Compound & System & Theory & Remark & Result \\
\hline
gas-phase dissociative ionization e⁻ + Hguan → CH3CHNC(N(CH3)2)NHCH(CH3)2 + CH3⁺ + 2 e⁻ & parent molecule: N,N'-diisopropyl-N'',N''-dimethylguanidine & PBE0-D3(BJ)//ωB97X-D3(BJ) & - & 0 K thermochemical threshold energy 13.05 eV \\
gas-phase bond fission of BF2Br yielding BFBr + F & - & CCSD(T)//ωB97X-D3(BJ) & not checked against measurements & bond dissociation energy at 0 K 7.17 eV \\